First-principles data

With DFT-PBE, we obtain for a (111) film of CoSi$_{2}$ (about 12 Å thick, with W for the outermost Si) a WF of 4.3 eV.
With DFT (LDA), we obtain for a (010)-oriented W$_{3}$Mo$_{2}$ surface (Fmmm) (8.9 Å film) a WF of 4.8 eV.
Calculations on a (10-10)-oriented Ni$_{2}$Ge$_{3}$ surface (P-3m1) (3.5 Å film) with WC yield a WF of 4.6 eV.
With DFT (LDA), we obtain for a (11-20) film of HfSe (about 9 Å thick, with Te for the outermost Se) a WF of 4.0 eV.